{"compound": "Ni4TiHf2Sb4", "space_group": "I-42m", "method": "r2SCAN", "optical dielectric constant": 18.4, "ionic dielectric constant": 4.15, "index of refraction (n)": 4.29, "refractive index anisotropy (Δn)": 0.072, "reflectance in the transparent region below the gap": 0.387, "electronic dipole polarizability [Å³ per formula unit]": 43.2}